Simulation summary

| Compound | Method | Ed − EF (outermost-layer Co atoms) [eV] |
|---|---|---|
| Co(0001) under 3% of biaxial compression | RPBE | -1.43 |